Calculated properties

| Formula | Space group | System | expt. | Method | Remark | Result |
|---|---|---|---|---|---|---|
| ottemannite (tin sesquisulfide) | - | - | density = 4.87 g/cm³ (ottemannite, synthetic) | DFT (r2SCAN) | - | density 4.45 g/cm³; energy above competing phases -1 meV/atom; cohesive energy 3.57 eV/atom |
| rhombohedral chromium(III) chloride | R-3, #148 | u: 7.1, double counting: following, kelvin: 1200 | - | PBEsol+DMFT at 1200 K with U = 7.1 eV | - | magnetic ions' share of the states at the poorer edge of the gap by DMFT, taken as 0 if there is no gap or a wide band sets it 66 % |
| Bi8Cd5Ba4 | C2/m, #12 | without spin polarization | - | DFT (r2SCAN) | - | formation energy -0.58 eV/atom |
| ReAg2I2Cl4 | P21/c, #14 | - | - | r2SCAN+rVV10 | - | density 5.28 g/cm³; energy above competing phases 71 meV/atom; cohesive energy 3.05 eV/atom; states at Fermi level 0.21 per eV per atom |
| YInAs2O8 | I-4m2, #119 | - | - | r2SCANh | - | calculated band gap 4.37 eV |
| MnCaLi2F6 | R3, #146 | - | - | DFT-PBE | - | largest atomic moment 4.17 μB; magnetisation 0.00 T; lead of parallel spins over the best other order -20 meV per magnetic atom |
| Al2ZnSiP4 | I-4, #82 | - | - | hybrid DFT (HSE06) | - | calculated band gap 2.02 eV |
| Cs2(OH)2·H2O | Imm2, #44 | - | - | r2SCAN+rVV10 | - | formation energy -1.35 eV/atom |
| V2O4H | Pm, #6 | - | - | r2SCAN+rVV10 | - | formation energy -2.36 eV/atom |
| PdTi3 | Pm-3n, #223 | - | - | DFT (r2SCAN) | the magnetic order is undecided | magnetic moment 0.13 μB/atom |
| orthorhombic barium chloride | Pnma, #62 | - | - | hybrid DFT (HSE06) | - | calculated band gap 6.30 eV |
| Cr3Fe2CaO8 | R-3m, #166 | - | - | DFT (r2SCAN) | - | density 4.73 g/cm³; cohesive energy 5.41 eV/atom; states at Fermi level 0.63 per eV per atom |
| CsMg2F5 | I41md | - | - | DFT (r2SCAN) | - | volume 16.9 Å³/atom |
| ordered K0.5Na0.5Co2As2 | P4/mmm, #123 | - | - | DFT (r2SCAN) | - | density 5.52 g/cm³; cohesive energy 3.57 eV/atom; states at Fermi level 0.361 per eV per atom |
| GaCuIr4Mn2 | R-3m, #166 | - | - | DFT (r2SCAN) | - | density 15.56 g/cm³; cohesive energy 5.52 eV/atom; states at Fermi level 0.636 per eV per atom |
| La3SbSe3 | Cc, #9 | - | - | hybrid DFT (HSE06) | - | calculated band gap 1.27 eV |
| CrSeF | Cm, #8 | - | - | DFT-PBE | - | magnetic moment 1.00 μB/atom |
| potassium tetrachlorochromate(II) | P21/c, #14 | - | - | r2SCAN+rVV10 | the magnetic order is undecided | magnetic moment 0.57 μB/atom |
| double perovskite MnCuLa2O6 | - | - | - | DFT (r2SCAN) | - | volume 11.7 Å³/atom |
| Li3RbSiO4 | P2, #3 | - | - | hybrid DFT (HSE06) | - | calculated least direct gap 6.36 eV |
| Na3CuFe2O6 | C2 | - | - | DFT (r2SCAN) | - | formation energy -1.54 eV/atom |
| YCuZnSi2 | I-4m2 | - | - | DFT-PBE | - | volume 16.5 Å³/atom |
| Mn2VS3 | P63/mcm | - | - | a study of an altermagnet's splitting in HSE06 (with r2SCAN+rVV10's k-mesh correction) | - | mean altermagnetic splitting in HSE06 0.036 eV |
| Ti2FeKO6 | Imm2, #44 | - | - | DFT (r2SCAN) | - | magnetic moment 0.00 μB/atom |